ScMn2Ga5 (No. 139), spin-polarized, FM by DFT (PBEsol) -> energy of formation -0.4 eV per atom
Pt3Pd4Sn (No. 12) by hybrid DFT (HSE06) (remark: doubtful: it includes the strain energy of another functional's geometry) -> energy of formation -0.3 eV per atom